SCAN+rVV10 run on RbKAu2SeS (No. 38), (001) in-plane biaxial strain of +1%, no out-of-plane cell relaxation finished: theoretical band gap = 2.16 eV
r²SCAN+rVV10 run on TiPSe (No. 71) finished: theoretical band gap = 0.00 eV
B3LYP run on Ba3S2Se (No. 164) finished: theoretical band gap = 3.43 eV
DFT-HSE06 run on NaGaGeSeS3 (No. 1) finished: theoretical band gap = 3.64 eV
DFT-PBEsol run on Tl3TeBr (C2/m), -1.5% biaxial strain in the (100) plane finished: theoretical band gap = 0.38 eV
DFT-HSE06 run on MgZn4S4Te (R3m) finished: theoretical band gap = 1.25 eV
DFT-r2SCAN run on Ni2InAuSn2 (P-4m2), on the lattice of Cu2InAuSn2 finished: theoretical band gap = 0.00 eV
PBE0 run on Li2CdCl2Br2 (No. 65) finished: theoretical band gap = 5.06 eV
HSE03 run on BaPt2Zn4 (No. 139) finished: theoretical band gap = 0.00 eV
r²SCAN+SOC run on BaZn2BiP (No. 22) finished: theoretical band gap = 0.00 eV
TM run on Pb4SiGe3 (P3m1) finished: theoretical band gap = 0.00 eV
PBEsol+SOC run on CuSn2 (No. 12) finished: theoretical band gap = 0.00 eV
DFT-HSE06 run on RbVBr6 (No. 12), fixed CsVBr6 cell finished: theoretical band gap = 1.37 eV
DFT-HSE06 run on B5N2P2As (No. 119), uniaxially strained by -3% along [001], zero transverse strain finished: theoretical band gap = 0.91 eV
HSEsol run on Zn4SeSPo2 (I-4) finished: theoretical band gap = 1.30 eV
DFT (LDA) run on KTlS (P3m1) finished: theoretical band gap = 1.56 eV
B1WC run on Sn4Ge2SeTe5 (P3m1) finished: theoretical band gap = 0.65 eV
TPSSh run on MgZn5Te6 (No. 156), (10-10) in-plane biaxial strain of +1.6%, no out-of-plane cell relaxation finished: theoretical band gap = 1.92 eV
DFT-HSE06 run on SnTi2Te6 (No. 12) finished: theoretical band gap = 0.00 eV
DFT-HSE06 run on TaMoPd10 (No. 12) finished: theoretical band gap = 0.00 eV
DFT-HSE06 run on MnAlTe (No. 216) (remark: not the ground state) finished: theoretical band gap = 0.00 eV
DFT-HSE06 run on CdSnPAs (No. 24) finished: theoretical band gap = 0.73 eV
DFT-HSE06 run on MgLa2O4 (No. 64) finished: theoretical band gap = 4.86 eV
DFT-r2SCAN run on RhPd5 (No. 123), biaxial ε_∥ = -2%, (100) plane finished: theoretical band gap = 0.00 eV
PBEsol0 run on Zr2PbGeS6Se2 (Cm) finished: theoretical band gap = 1.64 eV
r²SCAN0 run on Mg3CoMn6O16 (No. 156) (remark: not the ground state; doubtful: the k-points may have missed a band edge, or a crossing of bands) finished: theoretical band gap = 3.86 eV
DFT (LDA) run on Y2Cu2GeSn (No. 156) finished: theoretical band gap = 0.00 eV
DFT-HSE06 run on ZrGe (Cmcm), +1.5% biaxial strain in the (001) plane finished: theoretical band gap = 0.00 eV; vs experimental value: unstrained ZrGe (Pnma): band gap = 0 eV (metallic, no gap)
HISS run on MoSiGe (No. 153), biaxial ε_∥ = +0.75%, (0001) plane finished: theoretical band gap = 0.63 eV
PBE0-1/3 run on In2Te5 (No. 87) finished: theoretical band gap = 2.73 eV
mTASK run on RbTlSn2Cl6 (No. 146) finished: theoretical band gap = 3.63 eV
DFT-HSE06 run on ScBiO4 (C2/c), on the lattice of YBiO4 finished: theoretical band gap = 2.19 eV